Calculations on Ga4 N1 P3 (space group P6_3mc) with PET-MAD-S 1.6 (machine-learned potential) yield an energy relative to the composition-weighted average of GaN and GaP in their P63mc forms of 119.0 meV atom⁻¹.